Calculations on InTlF6 [R-3] with optB88-vdW (remark: doubtful: it includes the strain energy of another functional's geometry) yield a formation energy of -2.24 eV per atom.

With r²SCAN, we obtain for ordered MgS0.25Se0.5Te0.25 [C222] a formation energy of -1.39 eV per atom.

With LDA, we obtain for W2Co3Ag3 [Amm2] (remark: doubtful: it includes the strain energy of another functional's geometry) a formation energy of 0.53 eV per atom.

With GGA-PBEsol, we obtain for ordered Cs0.5Rb0.5LiS0.5Se0.5 [Amm2] a formation energy of -1.00 eV per atom.

Calculations on HgGeTe [P3m1] with MS-PBEl (remark: doubtful: it includes the strain energy of another functional's geometry) yield a formation energy of -0.02 eV per atom.

Calculations on BaY2O2 [I4/mmm] with r²SCAN yield a formation energy of -2.55 eV per atom.

Calculations on Ti3SnN [Cmcm] with GGA-PBEsol yield a formation energy of -1.12 eV per atom.

With BEEF-vdW, we obtain for Nb2Os3Sn2 [R3m] a formation energy of -0.07 eV per atom.

Calculations on CuSnZn2O4 [Pmm2] with r2SCAN+rVV10 (remark: doubtful: it includes the strain energy of another functional's geometry) yield a formation energy of -1.23 eV per atom.

With LDA, we obtain for Pd6NiAl2 [Fmmm] (remark: doubtful: it includes the strain energy of another functional's geometry) a formation energy of -0.56 eV per atom.

With rMS-RPBEl, we obtain for NbS2 [R3m] (remark: doubtful: it includes the strain energy of another functional's geometry) a formation energy of -0.92 eV per atom. Experimentally, NbS2 (phase not stated) has a formation enthalpy of -356 kJ/mol, or -1.23 eV/atom (298.15 K).

With LDA, we obtain for K2PdH6 [Fm-3m] a formation energy of -0.38 eV per atom.

With vdW-DF-cx, we obtain for BaPbBr [R-3m] a formation energy of -1.55 eV per atom.

With PET-OMAD-S (machine-learned potential), we obtain for Bi2Sb2Se3Te3 [P2/m] (remark: doubtful: it includes the strain energy of another functional's geometry) a formation energy of -0.23 eV per atom.

Calculations on TaNbS5 [P4/nmm] with MACE-MPA-0 (machine-learned potential) (remark: doubtful: it relaxed to a cell whose proportions differ from the given one's by over 8%) yield a formation energy of -0.54 eV per atom.

Calculations on ZrPd5Ag2 [I4/mmm] with r²SCAN yield a formation energy of -0.48 eV per atom.